Computed values

* strontium manganese oxide (SrMn2O6) (space group P-31m): r²SCAN+U R(450 nm) 17 %, R(550 nm) 16 %, R(633 nm) 12 %, R(650 nm) 11 %
* manganese cobalt platinum nitride (MnCo2PtN) (space group P4/mmm): r2SCAN average interband ε₂ between 800 and 2500 nm 30
* K2Pb3(CO3)3F2 (space group P63/mmc): r²SCAN+rVV10 in-plane (ab) hole effective mass 1.1 m_e, hole mass parallel to the c-axis 5.0 m_e
* CsNa2BO3 (space group Pmmn): r2SCAN electron effective mass mn* (density of states) 0.44 m_e, NC (300 K) 7.3e+18 cm^-3, CB1–CB2 separation 1.32 eV, hole effective mass 3.5 m_e, DOS effective mass m*_DOS (holes) 5.7 m_e, effective density of states in the valence band at 300 K 3.4e+20 cm^-3
* Sr2PdSn8 (space group P4/mmm): r2SCAN NN Pd–Sn separation 2.86 Å, nearest-neighbour Sn–Sn distance 3.04 Å, NN Sr–Sn separation 3.40 Å
* NaLa2AlS5 (space group Cmc21): r²SCAN shifted to the HSE06 gap index of refraction along a at a wavelength of 589 nm 2.58, refractive index n along [010] at λ = 589 nm 2.53, refractive index n in the crystallographic c direction at λ = 589 nm 2.55
* Au2InAl (space group R-3m): r2SCAN average QTAIM atomic volume of Au 25.4 Å3, average QTAIM atomic volume of In 19.5 Å3, average QTAIM atomic volume of Al 6.8 Å3
* palladium gold hydride (Pd6AuH3) (space group P1): r2SCAN ε2 at 0.5 eV excluding the intraband (Drude) term 66, ε2 at 0.75 eV excluding the intraband (Drude) term 50, ε2 at 1 eV excluding the intraband (Drude) term 36, ε2 at 1.25 eV excluding the intraband (Drude) term 28, ε2 at 1.5 eV excluding the intraband (Drude) term 23, ε2 at 2 eV excluding the intraband (Drude) term 17
* FrAuSiS3 (space group C2/m): r²SCAN+rVV10 valence-band separation Ev1 − Ev2 0.25 eV
* cesium protactinium uranium arsenide (Cs3Pa2UAs6) (space group C2/m): r²SCAN+rVV10 occupation n_5p per Cs atom 5.9, centre of gravity of the occupied Cs 5p states with respect to the top of the valence band -8.91 eV, occupation n_6d per Pa atom 2.9, occupation n_5f per Pa atom 1.6, centre of gravity of the occupied Pa 5f states with respect to the top of the valence band -0.60 eV, occupation n_6d per U atom 2.7
* Cr-Co-Pd compound Cr3CoPd12 (space group P4/mmm): r2SCAN average QTAIM charge of Cr 1.02 e, average QTAIM charge of Co 0.59 e, average QTAIM charge of Pd -0.30 e
* Sr-Mn-Rh-Sn compound Sr2MnRh4Sn3 (space group P-4m2): r2SCAN theoretical band gap 0.0 eV